Calculated properties

With SCAN, we obtain for a freestanding sheet of In$_2$Te$_3$ (indium(III) telluride) (biaxially strained in plane by -2%) a density of states within about 0.2 eV of the Fermi level of 0.353 states/eV per atom.

Calculations on Fe2Mn2Ni (space group I4mm) with vdW-DF-cx (remark: not the ground state) yield a density of states within about 0.2 eV of the Fermi level of 1.546 states/eV per atom, a spin polarisation near the Fermi level of -19.26 % and a largest spin moment on one atom of 2.511 μB.

Calculations on GeSiW (space group No. 107) (at a pressure of 3 GPa) with DFT (LDA) yield a density of states within about 0.2 eV of the Fermi level of 0.154 states/eV per atom and a mean Fermi velocity of 4.923 10⁵ m/s.

Calculations on Cr3Si-type Nb$_3$Sb with DFT-PBE (remark: doubtful) yield a density of states within about 0.2 eV of the Fermi level of 0.500 states/eV per atom.

Calculations on Co$_2$Fe$_5$Ni$_2$Pd (space group No. 123) with DFT-PBE yield a density of states within about 0.2 eV of the Fermi level of 1.078 states/eV per atom, a spin polarisation near the Fermi level of -73.87 % and a largest spin moment on one atom of 2.908 μB.

With DFT-PBEsol, we obtain for Si$_6$Ta$_2$Ti (space group No. 21) a density of states within about 0.2 eV of the Fermi level of 0.234 states/eV per atom.

With WC, we obtain for CoMoRe$_6$ (space group No. 187) (remark: doubtful: the average over energy may be far from the value at the Fermi level itself, and can even change the other way) a density of states within about 0.2 eV of the Fermi level of 0.839 states/eV per atom.

Calculations on HfPtNi2Si4 (space group Pm) with TPSS yield a density of states within about 0.2 eV of the Fermi level of 0.360 states/eV per atom.